DFT (r2SCAN) predicts that ScZrCuGa [F-43m, cubic] has a bare intraband plasma frequency ħω_p of 2.66 eV, a lowest bulk plasmon energy of 14.32 eV, a quasi-static Q_LSPR (−ε_1/ε_2) at 633 nm of 0.02, a fraction of incident sunlight absorbed by an opaque specimen of 47 %, a T_lum (film thickness 10 nm) of 30 % and a mean ε2 over 800–2500 nm (interband only, no Drude term) of 37.